First-principles data

According to PBE, orthorhombic ZnSn2MgO4 (Cmmm, no. 65) (remark: doubtful: it includes the strain energy of another functional's geometry) has an alloy formation enthalpy from the Cmmm parent compounds Mg3ZnO4 and Sn3ZnO4 of 155.4 meV per atom. At the SevenNet-l3i5 (machine-learned potential) level, orthorhombic ZnSnMg2O4 (Cmmm, no. 65) (remark: doubtful: the cell and its end members may not have kept one structure) shows an alloy formation enthalpy from the Cmmm parent compounds Mg3ZnO4 and Sn3ZnO4 of 159.5 meV per atom.